DFT results

At the r2SCAN-L level, the (1 0 0) surface of Ag$_3$GaMgZn (space group P2$_1$/m, No. 11) (thickness t = 14.8 Å) (remark: doubtful: it includes the strain energy of another functional's geometry) shows a surface energy of 0.91 J/m².
According to PBEsol, the (1 0 0) surface of CrLaN$_4$Y (space group P2$_1$/m, No. 11) (thickness t = 10.5 Å) has a surface energy of 1.25 J/m².
At the PET-MAD-S 1.6 (machine-learned potential) level, the neutral point defect In$_{Ca}$ in Ca$_2$Cu$_3$Ga$_4$In (space group P$\bar{4}$m2, No. 115) (30 atoms per supercell, pure elements as reference) shows a defect formation energy of 2.59 eV.
At the LDA level, MgY2S3 (space group P-3m1) (remark: doubtful) shows a density of states within about 0.4 eV of the Fermi level of 0.256 states/eV per atom.
At the HSE06 level, AlAs$_2$Ga$_3$InP$_3$ (space group Cm, No. 8) shows an energy of formation of -0.48 eV per atom.
At the r²SCAN level, AgCuO$_4$Sc$_2$ (space group C2/m, No. 12) shows a density of 5.064 g/cm³, a mean distance to the nearest neighbour of 1.984 Å, a lattice constant a of 24.39 Å, a lattice constant b of 3.223 Å, a lattice constant c of 5.568 Å and a β of the conventional cell of 102.8 °.
At the PBEsol level, Ba$_4$LaO$_{12}$Ru$_3$ (space group R$\bar{3}$m, No. 166) (remark: not the ground state) shows a density of states within about 0.4 eV of the Fermi level of 0.451 states/eV per atom, a spin polarisation near the Fermi level of -32.17 % and a largest spin moment on one atom of 1.018 μB.
At the HSE06 level, the (1 0 0) surface of B$_2$IrLaRu (space group I$\bar{4}$m2, No. 119) (thickness t = 3.9 Å) shows a theoretical band gap of 0.00 eV.
According to MACE-MPA-0 (machine-learned potential), Cu$_2$Pt$_6$Zn (space group Fmmm, No. 69) has an energy of formation of -0.21 eV per atom.
According to r²SCAN, the point defect Ga$_{Cd}$ (next to 3 S and 1 Te) in Cd$_3$Mg$_3$STe$_5$ (space group P3m1, No. 156) (sublattice concentration 1/12) (remark: doubtful: the moment doesn't fit the electron count, so bands are partly filled on this k-mesh) has a theoretical widest gap near the Fermi level of 0.332 eV and a theoretical gap between filled and empty levels of 0.000 eV.
At the HSE03 level, BeMgP$_4$Si$_2$ (space group I$\bar{4}$, No. 82) shows a volume of 18.7 Å³ per atom.
At the r²SCAN level, the (1 1 0) surface of AgMg$_3$Sr$_4$ (space group P4/mmm, No. 123) (thickness t = 14.3 Å) shows a density of states within about 0.2 eV of the Fermi level of 0.839 states/eV per atom.
According to r2SCAN+D3(BJ), Ba$_2$HfOS$_3$ (space group Immm, No. 71) has a volume of 23.9 Å³ per atom.
According to PBEsol, BaCuGa3 (space group I4mm) has a volume of 20.6 Å³ per atom.
According to optB88-vdW, Au4Ag3Al (space group P4/mmm) (remark: doubtful: it includes the strain energy of another functional's geometry) has an energy of formation of -0.14 eV per atom.
According to mBEEF, the point defect As$_{Se}$ (site 6 of 6) in Mo$_2$Se$_6$Ti (space group P3m1, No. 156) (sublattice concentration 1/24) has a density of states within about 0.4 eV of the Fermi level of 0.291 states/eV per atom.
According to PBEsol, Ag$_2$KSbSe$_4$ (space group I$\bar{4}$2m, No. 121) has a volume of 28.1 Å³ per atom.
At the HSE06 level, LaMgZn (space group P$\bar{6}$2m, No. 189) shows a theoretical band gap of 0.00 eV.
At the r2SCAN+D3(BJ) level, the point defect Re$_{Cu}$ in BaCu$_2$O$_2$ (space group I4$_1$/amd, No. 141) (sublattice concentration 1/12) shows a substitution energy of 3.00 eV.
According to rVV10, a nanosheet of ScSe$_3$Si (space group R$\bar{3}$, No. 148) (2L) has a theoretical smallest direct gap of 1.363 eV.
At the r2SCAN+rVV10 level, a nanosheet of BrCoTe (space group Pmmn, No. 59) (2L) shows a net moment of 0.04 μB per atom.
According to HISS, the (10$\bar{1}$0) surface of F$_6$IrLi (space group R$\bar{3}$, No. 148) (thickness t = 4.5 Å) has a largest spin moment on one atom of 1.156 μB.
According to HSE06, the (0 1 0) surface of IrSiY$_2$ (space group Amm2, No. 38) (thickness t = 8.3 Å) (remark: doubtful: it includes the strain energy of another functional's geometry) has a surface energy of 1.36 J/m².
At the HSE06 level, the neutral point defect V$_{Si}$ in CaFe$_2$PSi (space group I4mm, No. 107) (25 atoms per supercell, pure elements as reference) (remark: doubtful: it includes the strain energy of another functional's geometry) shows a defect formation energy of -5.27 eV.
According to r²SCAN, orthorhombic NiO$_3$Y has a volume of 10.5 Å³ per atom.
According to LDA, the point defect La$_{Cd}$ in CdO$_8$Zn$_7$ (space group P3m1, No. 156) (sublattice concentration 1/4) has a theoretical gap between filled and empty levels of 0.000 eV.
According to r2SCAN+rVV10, a neutral Ag vacancy in RbAgI2 (space group I-4m2) (36-atom cell, from the pure elements) has a defect formation energy of 1.18 eV.
According to HSE06, the (1 0 0) surface of BaCu$_2$GaS$_4$ (space group I$\bar{4}$2m, No. 121) (thickness t = 12.7 Å) has a work function of 5.47 eV.
At the SG4 level, the neutral point defect V$_{Cu}$ (site 4 of 4) in Cu$_8$In$_3$Sn (space group Cm, No. 8) (supercell size: 36 atoms) shows a density of states within about 0.4 eV of the Fermi level of 0.255 states/eV per atom.
At the PBEsol level, AlAsGaSb (space group Pmm2, No. 25) shows a volume of 25.6 Å³ per atom.
At the HSE06 level, a neutral N-on-C antisite in Nb4MoCN4 (space group P3m1) (40-atom cell) shows a density of states within about 0.4 eV of the Fermi level of 0.072 states/eV per atom.
At the HSE06 level, Hg$_2$MgS$_3$ (space group Cmc2$_1$, No. 36) shows a theoretical band gap of 1.71 eV.